Computed values

Compound  Case  Functional  Remark  Smallest bond length d(Cl–Ga) [Å]  Maximum Cl–Ga bond length [Å]  Vertical offset Δz from the highest non-H atom of the pre-adsorption surface [Å]
α-cristobalite SiO₂(101) surface with 4.9 single silanol groups per nm²  Cl atom (bonded to 2 Ga) of intact adsorbed Ga2Cl6, coverage 0.61 per nm²  r²SCAN+rVV10  partly dissociated, with a bond stretched by over 18%  2.27  2.37  0.8